Task: estimate the r²SCAN+rVV10 result for Sn(NMe2)4 adsorbed on Si(100)-(2×1), with one F on each dimer atom (molecular adsorption, coverage 0.85 nm⁻²) (remark: not checked against measurements; at best metastable, as a reacted form is lower in r2SCAN+rVV10).
Answer: electronic adsorption energy ΔE_ads, exothermic negative -1.14 eV

Task: estimate the RPBE//rev-vdW-DF2 result for Al(CH₃)₂Cl on Al-precovered (17.1 nm⁻²), Al-terminated Al₃Ti(110) (surface cell area 1.4 nm²) (remark: the same calculation in rev-vdW-DF2 missed its lab check on clean surfaces).
Answer: adsorbate binding energy (negative = attractive) -0.20 eV

Q: What does rev-vdW-DF2//r²SCAN+rVV10 give for HBr on alpha-Al₂O₃(0001) bearing 5.1 singly coordinated OH and 5.1 bridging OH per nm² (molecular adsorption, coverage 0.73 nm⁻²) (remark: not checked against measurements; at best metastable, as a reacted form is lower in r2SCAN+rVV10)?
A: The electronic adsorption energy ΔE_ads, exothermic negative is -0.24 eV.

Q: What does RPBE-D3//r²SCAN+rVV10 give for MoO₂Cl₂ on GaN(0001) where there are three Cl to every four outermost Ga atoms (molecular adsorption, coverage 0.95 nm⁻²) (remark: not checked against measurements; distant slab atoms move, so it may depend on the cell's size; the slab has an unscreened polarization field)?
A: The electronic adsorption energy ΔE_ads, exothermic negative is -0.26 eV.

Q: What does RPBE//rev-vdW-DF2 give for AlH(CH₃)₂ on Al/Co-terminated CoAl(110) with 3.3 preadsorbed PF₃ per nm² (surface cell area 0.91 nm²) (remark: the same calculation in rev-vdW-DF2 missed its lab check on clean surfaces; a pose with a barely broken bond is lower; an adsorbed state may be short-lived; only a state on top of the layer, and a chemisorbed one may have been missed; it may split as it lands)?
A: The adsorbate binding energy (negative = attractive) is 0.15 eV.

Task: estimate the RPBE//rev-vdW-DF2 result for CH₃ adsorbate on Ru(0001) predosed with 1.3 dmpd per square nanometre (1.59 nm² cell, dmpd: 2,4-dimethylpentadienyl) (remark: the same calculation in rev-vdW-DF2 missed its lab check on clean surfaces).
Answer: adsorbate binding energy (negative = attractive) -1.60 eV

Q: What does optB88-vdW//rev-vdW-DF2 give for Al(N(CH3)2)3 adsorbed on Al/Ni-terminated NiAl(110) precovered with 1.2 iPr-amd per nm² (1.64 nm² cell, iPr-amd: N,N'-diisopropylacetamidinate) (remark: the same calculation in rev-vdW-DF2 missed its lab check on clean surfaces)?
A: The adsorbate binding energy (negative = attractive) is -1.89 eV and the change in E_ads with respect to the pristine surface (positive = less strongly bound) is 0.80 eV.

Q: What does r²SCAN+rVV10//rev-vdW-DF2 give for C₂H₄ on Al/Rh-terminated RhAl(110) with 5.9 preadsorbed AlCl per nm² (surface cell area 1.01 nm²) (remark: the same calculation in rev-vdW-DF2 missed its lab check on clean surfaces)?
A: The adsorbate binding energy (negative = attractive) is -0.62 eV and the change in E_ads with respect to the pristine surface (positive = less strongly bound) is 0.65 eV.

Q: What does r²SCAN+rVV10 give for dicobalt hexacarbonyl tert-butylacetylene adsorbed on bare rutile SnO2(110) (molecular adsorption, coverage 0.78 nm⁻²) (remark: not checked against measurements; depends on the slab's thickness)?
A: The electronic adsorption energy ΔE_ads, exothermic negative is -1.57 eV.

Q: What does rev-vdW-DF2//r²SCAN+rVV10 give for NF₃-adsorbed hydroxylated wurtzite ZnO(0001) slab with 5.6 bridging OH/nm² (molecular adsorption, coverage 0.92 nm⁻²) (remark: not checked against measurements; the slab has an unscreened polarization field; at best metastable, as a reacted form is lower in r2SCAN+rVV10)?
A: The electronic adsorption energy ΔE_ads, exothermic negative is -0.18 eV.

Task: estimate the rev-vdW-DF2//r²SCAN+rVV10 result for Cl₂ on the (111) face of fluorinated bixbyite Y₂O₃ with 3.1 bridging F/nm² (molecular adsorption, coverage 0.52 nm⁻²) (remark: not checked against measurements; partly dissociated, with a bond stretched by over 18%; at best metastable, as a reacted form is lower in r2SCAN+rVV10).
Answer: electronic adsorption energy ΔE_ads, exothermic negative -0.84 eV

Task: estimate the RPBE//rev-vdW-DF2 result for SiH₂I₂ adsorbed on Ni/Si-terminated NiSi(111) precovered with 1.3 iPr-amd per nm² (1.54 nm² cell, iPr-amd: N,N'-diisopropylacetamidinate) (remark: the same calculation in rev-vdW-DF2 missed its lab check on clean surfaces; an adsorbed state may be short-lived).
Answer: adsorbate binding energy (negative = attractive) 0.36 eV

Q: What does r²SCAN+rVV10//rev-vdW-DF2 give for HCOOH adsorbed on the Ir(211) surface precovered with 12.8 × 10^14 F atoms/cm² (surface cell area 1.09 nm²) (remark: the same calculation in rev-vdW-DF2 missed its lab check on clean surfaces)?
A: The adsorbate binding energy (negative = attractive) is -1.36 eV and the change in E_ads with respect to the pristine surface (positive = less strongly bound) is -0.02 eV.

Q: What does RPBE//rev-vdW-DF2 give for C₂H₆ adsorbed on the Al/Ru-terminated RuAl(110) surface (remark: the same calculation in rev-vdW-DF2 missed its lab check)?
A: The adsorbate binding energy (negative = attractive) is 0.20 eV and the ΔE_form (ref. CH₄(g) and H₂(g)) is 1.02 eV.

Q: What does optB88-vdW//rev-vdW-DF2 give for Si₃H₈ on Co/Si-terminated CoSi(100) at an EtCp precoverage of 1.9 per nm² (surface cell area 1.56 nm²) (remark: the same calculation in rev-vdW-DF2 missed its lab check on clean surfaces; it may split as it lands)?
A: The adsorbate binding energy (negative = attractive) is -2.64 eV.

Task: estimate the rev-vdW-DF2 result for Si₂Cl₆/θ-TaN(0001) with a full monolayer of NH on the next-layer N positions (molecular adsorption, coverage 1.12 nm⁻²) (remark: not checked against measurements; an idealized termination).
Answer: electronic adsorption energy ΔE_ads, exothermic negative -0.47 eV

Q: What does HSE06-D3//r²SCAN+rVV10 give for acetylacetone (enol) adsorbed on bare monoclinic ZrO2(001) (molecular adsorption, coverage 0.93 nm⁻²) (remark: the surface is metastable, as it has a lower form; at best metastable, as a reacted form is lower in r2SCAN+rVV10; a bond of the surface opens)?
A: The electronic adsorption energy ΔE_ads, exothermic negative is -2.95 eV.

Q: What does ωB97M-V//r²SCAN+rVV10 give for HNMe2 adsorbed on hydroxylated MgO(111), with 13.1 bridging OH per nm² (molecular adsorption, coverage 1.09 nm⁻²) (remark: not checked against measurements)?
A: The electronic adsorption energy ΔE_ads, exothermic negative is -0.46 eV.

Task: estimate the optB88-vdW//rev-vdW-DF2 result for adsorbed I atom on the Si-terminated (011) surface of PtSi (cell axes b < a < c) carrying 17.7 preadsorbed Pt per nm² (surface cell area 1.58 nm²) (remark: the same calculation in rev-vdW-DF2 missed its lab check on clean surfaces).
Answer: adsorbate binding energy (negative = attractive) -2.89 eV and change in E_ads with respect to the pristine surface (positive = less strongly bound) -0.17 eV

Task: estimate the optB88-vdW//rev-vdW-DF2 result for HF on the Si-terminated ZrSi₂(021) surface (axes c < a < b) (remark: the same calculation in rev-vdW-DF2 missed its lab check).
Answer: adsorbate binding energy (negative = attractive) -0.46 eV

Q: What does vdW-DF2 give for NH₂ on the clean W-terminated WC(0001) surface (molecular adsorption, coverage 1.14 nm⁻²) (remark: the same calculation in r2SCAN+rVV10 missed its lab check; at best metastable, as a reacted form is lower in r2SCAN+rVV10)?
A: The electronic adsorption energy ΔE_ads, exothermic negative is -3.27 eV.

Q: What does optB88-vdW//rev-vdW-DF2 give for CH3 adsorbed on Rh(111) precovered with 3.0 PF3 per nm² (1.01 nm² cell) (remark: the same calculation in rev-vdW-DF2 missed its lab check on clean surfaces)?
A: The adsorbate binding energy (negative = attractive) is -2.00 eV and the change in E_ads with respect to the pristine surface (positive = less strongly bound) is 0.00 eV.

Task: estimate the r²SCAN+rVV10 result for SiF₄ on non-crystalline HfO₂ with 6.7 F per nm² (molecular adsorption, coverage 0.84 nm⁻²) (remark: not checked against measurements; one small patch, and a learned potential made the glass; the surface is metastable, as it has a lower form; a bond of the surface opens).
Answer: electronic adsorption energy ΔE_ads, exothermic negative -1.09 eV

Task: estimate the RPBE-D3//r²SCAN+rVV10 result for SiH(NMe2)3 adsorbed on fluorinated bixbyite In2O3(111), with 3.4 bridging F per nm² (molecular adsorption, coverage 0.56 nm⁻²) (remark: not checked against measurements; at best metastable, as a reacted form is lower in r2SCAN+rVV10; a bond of the surface opens).
Answer: electronic adsorption energy ΔE_ads, exothermic negative -1.18 eV